HfTi$_6$Sn$_4$ [#166] by DFT (r2SCAN) => E$_f$ -0.40 eV atom⁻¹